DFT results

Compound & Symmetry & Case & Functional & DOS near E_F (about ±0.2 eV) [states/eV per atom] \\
\hline
Ba4TeI4(010) slab & No. 12 & 4.9 Å film & PBEsol & 0.517 \\
SrMgPd(100) slab & No. 62 & 11.3 Å film & PBEsol & 0.512 \\
BaCo2Ge2(100) slab & No. 139 & 9.9 Å film & r2SCAN & 0.723 \\
YZrP2(10-10) slab & No. 166 & 6.6 Å film & rMS-RPBEl & 0.641 \\